Q: What does r2SCAN+D3(BJ) give for PtPd₃Te₅Se₃ in P1, No. 1?
A: The mean distance from Se to its 3 nearest neighbours is 2.590 Å.

Q: What does DFT-HSE06 give for Te2SeSO8 in Cm?
A: The mean distance from Se to its 3 nearest neighbours is 1.704 Å and the mean distance from S to its 3 nearest neighbours is 1.534 Å.

Task: estimate the rVV10 result for Nb4Te3SeS4 in Pm.
Answer: mean distance from Se to its 3 nearest neighbours 2.614 Å and mean distance from Te to its 3 nearest neighbours 2.830 Å

Task: estimate the r2SCAN+D3(BJ) result for Ta₄SeS₁₁ in Pm, No. 6.
Answer: mean distance from Se to its 3 nearest neighbours 2.523 Å and mean distance from S to its 3 nearest neighbours 2.508 Å

Task: estimate the DFT-r2SCAN result for Ga4SeS3Te2 in Cm.
Answer: mean distance from Se to its 3 nearest neighbours 2.451 Å and mean distance from S to its 3 nearest neighbours 2.333 Å

Q: What does rev-vdW-DF2 give for HfSn2S2Te2Se2 in Cm?
A: The mean distance from Se to its 3 nearest neighbours is 2.748 Å and the mean distance from Te to its 3 nearest neighbours is 2.953 Å.

Task: estimate the HSE06+D3 result for In₃Al₃Se₂Te₄ in Cm, No. 8.
Answer: mean distance from Se to its 3 nearest neighbours 2.564 Å

Task: estimate the r2SCAN+rVV10 result for Cr₂Ga₂Se₅S in Cm, No. 8.
Answer: mean distance from Se to its 3 nearest neighbours 2.490 Å and mean distance from S to its 3 nearest neighbours 2.365 Å

Task: estimate the HSE06+D3 result for In2Al5GaSe4S4 in Cm.
Answer: mean distance from Se to its 3 nearest neighbours 2.503 Å

Q: What does r2SCAN+D3(BJ) give for Hf₃TaS₂TeSe₅ in Pm, No. 6?
A: The mean distance from Se to its 3 nearest neighbours is 2.640 Å and the mean distance from Te to its 3 nearest neighbours is 2.856 Å.

Q: What does r2SCAN+D3(BJ) give for ZrHf2SeS5 in Cm?
A: The mean distance from Se to its 3 nearest neighbours is 2.670 Å and the mean distance from S to its 3 nearest neighbours is 2.544 Å.

Q: What does r2SCAN+D3(BJ) give for Zr₂TaSe₂S₃Te in Cm, No. 8?
A: The mean distance from Se to its 3 nearest neighbours is 2.641 Å and the mean distance from S to its 3 nearest neighbours is 2.536 Å.